Computed values

C2/m MgV₂O₆(001)/F-43m AlAs(110) | r²SCAN+rVV10 | work per unit area to separate the interface into two free surfaces 0.789 J m⁻² | minimum distance across the interface d_min 1.77 angstrom | interfacial dipole shift -0.638 eV